DFT (r2SCAN) run on a-In-Zn-O (cation ratio In:Zn = 1:5), O vacancy holding one H (charge +1) (remark: not checked against measurements; a learned potential made the glass; with the core hole its sign may differ; some sites include a lasting rearrangement of the glass) finished: scatter (1σ) of the initial-state O 1s binding-energy shift (among 19 sites, each averaged over the O within 4 Å of the defect, relative to the same atoms without it) = 0.13 eV
DFT (r2SCAN) run on InGaZnO4 (amorphous, low density, 5.53 g/cm³), interstitial H (charge -1; with two electrons trapped on metals) (remark: not checked against measurements; a learned potential made the glass; with the core hole its sign may differ; some sites may ionize in a larger cell; some sites aren't minima in HSE06; most sites include a lasting rearrangement of the glass; most sites are probably less stable than at charge +1) finished: scatter (1σ) of the initial-state O 1s binding-energy shift (among 32 sites, each averaged over the O other than a hydroxyl's within 4 Å of the defect, relative to the same atoms without it) = 0.13 eV
DFT (r2SCAN) run on amorphous indium gallium zinc oxide with an atomic ratio of In:Ga:Zn = 2:1:1, O vacancy holding one H (charge -1; with two electrons trapped on metals) (remark: not checked against measurements; a learned potential made the glass; with the core hole its sign may differ; most sites may ionize in a larger cell; some sites aren't minima in HSE06; some sites include a lasting rearrangement of the glass; most sites are probably less stable than at charge +1) finished: scatter (1σ) of the initial-state O 1s binding-energy shift (among 34 sites, each averaged over the O within 4 Å of the defect, relative to the same atoms without it) = 0.09 eV